First-principles data

- clean (110) facet of W, reaction Hf(OtBu)4 → C16H35HfO4* + H* (by C-H scission; Hf(OtBu)4 = tetrakis(tert-butoxo)hafnium) at a full inhibitor layer of butanethiol (bound by BuSH → C4H9S* + ½ H2; 6.1 per nm²), 1.48 nm² of surface per supercell: optB88-vdW//r2SCAN+rVV10 (remark: not checked against measurements; from a constrained structure, not a true saddle) transition-state energy (relative to the separated reactants) 5.86 eV, activation barrier (from the adsorbed state) 6.78 eV, shift of the transition-state energy by the inhibitor (inhibited less uninhibited surface, each at its best site) 8.21 eV
- clean (111) facet of Cu, reaction Ru(tmm)(CO)3 → Ru(tmm)(CO)2* + CO* (Ru(tmm)(CO)3 = tricarbonyl(trimethylenemethane)ruthenium) at a full inhibitor layer of octylphosphonic acid (bound by OctPO3H2 → PC8H18O3* + ½ H2; 5.4 per nm²), 1.48 nm² of surface per supercell: optB88-vdW//r2SCAN+rVV10 (remark: not checked against measurements; a surface atom is drawn up, over an unknown barrier; from a constrained structure, not a true saddle; the inhibitors move aside, over an unknown barrier) transition-state energy (relative to the separated reactants) 6.03 eV, activation barrier (from the adsorbed state) 6.47 eV, shift of the transition-state energy by the inhibitor (inhibited less uninhibited surface, each at its best site) 6.07 eV
- bare TiN(100), reaction [C6H6N]* + ZrCp(NMe2)3 → NMe2* + [C6H6N]Zr(C5H5)(NMe2)2 (ZrCp(NMe2)3 = (cyclopentadienyl)tris(dimethylamido)zirconium) at a full inhibitor layer of aniline (bound by aniline → C6H6N* + ½ H2; 4.5 per nm²), 1.78 nm² cell: r2SCAN+rVV10 (remark: not checked against measurements; from a constrained structure, not a true saddle; its electronic state is in doubt) activation barrier (from the adsorbed state) 5.42 eV
- clean (110) facet of Mo, reaction Ru(cymene)(chd) → Ru(chd)* + cymene* (Ru(cymene)(chd) = (1,3-cyclohexadiene)(p-cymene)ruthenium), 1.12 nm² of surface per supercell: RPBE//r2SCAN+rVV10 (remark: r2SCAN+rVV10 missed its lab check on barriers; a higher saddle may lie on the way; crowded by its periodic images) transition-state energy (relative to the separated reactants) -0.09 eV
- wurtzite-type CoO(0001) surface with a bridging OH coverage of 5.7 nm⁻² (model of the native oxide of Co), reaction MoCl5 → MoCl4* + Cl* at a full inhibitor layer of butanethiol (bound by BuSH + OH* → C4H9S* + H2O; 5.7 per nm²), 1.40 nm² supercell, gas pressure 10 Pa: transition-state theory on HSE06-D3(BJ)//r2SCAN+rVV10 (remark: not checked against measurements; a higher saddle may lie on the way; a surface atom is drawn up, over an unknown barrier; from a constrained structure, not a true saddle; its electronic state is in doubt; other bonds change too; the inhibitors move aside, over an unknown barrier; the product can fall back, so it assumes a further step that takes 1 s; the top is only an upper limit; the top may be a constrained point on the way into the layer; with estimated vibrations) log10 of the net rate per site in s⁻¹, ignoring competing reactions (250 °C) -18.8, log10 of the net rate per site in s⁻¹, ignoring competing reactions (550 °C) -12.1
- amorphous Al2O3 film surface with an areal OH density of 7.2/nm², reaction O-H* + Ru(dmpd)2 → O-Ru(dmpd)* + Hdmpd (Ru(dmpd)2 = bis(2,4-dimethylpentadienyl)ruthenium), 2.22 nm² of surface per supercell: r2SCAN+rVV10 (remark: one patch of a glass that a learned potential made; the slab has a lower form) length of the new Ru-O bond in the product 2.04 Å
- amorphous HfO2 with 6.7 OH per nm², reaction O-H* + Hf(OiPr)4 → O-Hf(OiPr)3* + iPrOH (Hf(OiPr)4 = tetraisopropoxohafnium) at a full inhibitor layer of (dimethylamino)trimethylsilane (bound by SiMe3(NMe2) + H* → SiC3H9* + C2H7N; 2.5 per nm²), 1.19 nm² cell, gas at 10 Pa: transition-state theory on HSE06-D3(BJ)//r2SCAN+rVV10 (remark: not checked against measurements; a surface atom is drawn up, over an unknown barrier; crowded by its periodic images; from a constrained structure, not a true saddle; one patch of a glass that a learned potential made; the top may be a constrained point on the way into the layer; with estimated vibrations) log10 of the net rate per site in s⁻¹, ignoring competing reactions (150 °C) -6.7, log10 of the net rate per site in s⁻¹, ignoring competing reactions (250 °C) -6.3, log10 of the net rate per site in s⁻¹, ignoring competing reactions (350 °C) -6.0
- clean (111) facet of Rh, tricarbonyl(trimethylenemethane)ruthenium adsorbed on a full inhibitor layer of aniline (bound by aniline → C6H6N* + ½ H2; 3.0 per nm²), less one molecule per cell,, 0.99 nm² supercell, gas pressure 10 Pa: transition-state theory on r2SCAN+rVV10 (remark: not checked against measurements; r2SCAN+rVV10's magnetism here may be an artefact; with estimated vibrations) log10 of the equilibrium fractional coverage by the intact molecule, ignoring reactions (250 °C) -6.4
- amorphous MoO3 with 4.1 OH per nm² (a model of molybdenum's native oxide), reaction [C6H6N]* + Ru(EtCp)2 → EtCp* + [C6H6N]Ru(EtCp) (Ru(EtCp)2 = bis(ethylcyclopentadienyl)ruthenium) at a full inhibitor layer of aniline (bound by aniline + OH* → C6H6N* + H2O; 2.7 per nm²), 1.46 nm² cell: r2SCAN+rVV10 (remark: not checked against measurements; a structure isn't fully relaxed; from a constrained structure, not a true saddle; one patch of a glass that a learned potential made) transition-state energy (relative to the separated reactants) 1.25 eV, activation barrier (from the adsorbed state) 2.19 eV
- clean (0001) facet of Ru, reaction [C8H20NSi]* + HfCp(NMe2)3 → NMe2* + [C8H20NSi]Hf(C5H5)(NMe2)2* (HfCp(NMe2)3 = (cyclopentadienyl)tris(dimethylamido)hafnium) at a full inhibitor layer of butyl(dimethylamino)dimethylsilane (bound by SiMe2(nBu)(NMe2) → SiC8H20N* + ½ H2; 1.9 per nm²), 1.57 nm² of surface per supercell: optB88-vdW//r2SCAN+rVV10 (remark: not checked against measurements; from a constrained structure, not a true saddle) transition-state energy (relative to the separated reactants) 1.86 eV, activation barrier (from the adsorbed state) 2.89 eV
- bare (010) surface plane of NiSi (Pnma indexing, shortest cell edge along b), tricarbonyl(trimethylenemethane)ruthenium adsorbed on a full inhibitor layer of butanethiol (bound by BuSH → C4H9S* + H*; 4.4 per nm²), 1.13 nm² of surface per supercell: optB88-vdW//r2SCAN+rVV10 (remark: not checked against measurements; the slab has a lower form) molecular adsorption energy (negative if bound) -0.76 eV
- (0001) surface of β-Si3N4 bearing 6.0 Si-H bonds and 6.0 NH groups per square nanometer, reaction N-H* + Ru(EtCp)2 → N-Ru(EtCp)* + EtCpH (Ru(EtCp)2 = bis(ethylcyclopentadienyl)ruthenium), 1.50 nm² supercell, gas pressure 10 Pa: transition-state theory on r2SCAN+rVV10 (remark: this method missed its lab check on sticking probabilities; other bonds change too; with estimated vibrations) log10 of the net rate per site in s⁻¹, ignoring competing reactions (150 °C) -29.0, log10 of the net rate per site in s⁻¹, ignoring competing reactions (250 °C) -23.6, log10 of the net rate per site in s⁻¹, ignoring competing reactions (350 °C) -20.0, log10 of the net rate per site in s⁻¹, ignoring competing reactions (450 °C) -17.3
- clean (111) facet of Pt, MoCl5 adsorbed on a full inhibitor layer of butanal (bound by butanal → C4H7O* + ½ H2; 5.4 per nm²), less one molecule per cell,, 1.67 nm² of surface per supercell: transition-state theory on optB88-vdW//r2SCAN+rVV10 (remark: not checked against measurements; it binds more strongly between the inhibitors; rates may be too high at low temperature; the adsorbed precursor is ionized, so this holds only at about one per cell; the reference layer relaxed to a lower form; with estimated vibrations) Arrhenius activation energy of molecular desorption (400 °C) 0.83 eV, log10 of the rate constant of molecular desorption in s⁻¹ (250 °C) 8.9, log10 of the rate constant of molecular desorption in s⁻¹ (400 °C) 10.7, log10 of the rate constant of molecular desorption in s⁻¹ (550 °C) 11.8
- Si(100)(2×1) saturated with one NH2/H pair per dimer (all NH2 on one side of the row), reaction N-H* + HfCl4 → N-HfCl3* + HCl at a full inhibitor layer of butanethiol (bound by BuSH + NH2* → C4H9S* + NH3; 3.4 per nm²), less one molecule per cell,, 1.18 nm² supercell, gas pressure 10 Pa: transition-state theory on optB88-vdW//r2SCAN+rVV10 (remark: not checked against measurements; with estimated vibrations) Arrhenius activation energy of desorption of the gaseous product (250 °C) 0.30 eV, log10 of the rate constant of desorption of the gaseous product in s⁻¹ (250 °C) 11.7
- amorphous InGaZnO4 film surface with an areal OH density of 6.9/nm², reaction Ru(dmbd)(CO)3 → Ru(dmbd)(CO)2* + CO (Ru(dmbd)(CO)3 = tricarbonyl(2,3-dimethylbutadiene)ruthenium), 1.16 nm² of surface per supercell: rev-vdW-DF2//r2SCAN+rVV10 (remark: not checked against measurements; one patch of a glass that a learned potential made; the slab has a lower form) reaction energy (from the separated reactants to the adsorbed products) 0.26 eV, reaction energy (from the separated reactants to the separated products) 0.53 eV, desorption energy of the gaseous product 0.27 eV
- amorphous SiO2 with 4.1 OH per nm², reaction O-[C10H23Si]* + Ru(EtCp)2 → O-Ru(EtCp)* + [C10H23Si]EtCp (Ru(EtCp)2 = bis(ethylcyclopentadienyl)ruthenium) at a full inhibitor layer of (dimethylamino)dimethyl(octyl)silane (bound by SiMe2(nOct)(NMe2) + H* → SiC10H23* + C2H7N; 2.8 per nm²), 1.45 nm² cell: HSE06-D3(BJ)//r2SCAN+rVV10 (remark: not checked against measurements; a structure isn't fully relaxed; from a constrained structure, not a true saddle; one patch of a glass that a learned potential made; the slab has a lower form) transition-state energy (relative to the separated reactants) 4.77 eV, activation barrier (from the adsorbed state) 5.85 eV
- hydroxylated m-ZrO2(-111) with 4.5 bridging OH/nm², reaction [C6H5N]H* + Zr(NMe2)4 → [C6H5N]Zr(NMe2)3* + HNMe2 (Zr(NMe2)4 = tetrakis(dimethylamido)zirconium) at a full inhibitor layer of aniline (bound by aniline + OH* → C6H6N* + H2O; 2.3 per nm²), less one molecule per cell,, 1.33 nm² supercell, gas pressure 10 Pa: transition-state theory on rev-vdW-DF2//r2SCAN+rVV10 (remark: not checked against measurements; with estimated vibrations) log10 of the net rate per site in s⁻¹, ignoring competing reactions (150 °C) -4.1, log10 of the net rate per site in s⁻¹, ignoring competing reactions (250 °C) -4.9, log10 of the net rate per site in s⁻¹, ignoring competing reactions (350 °C) -5.4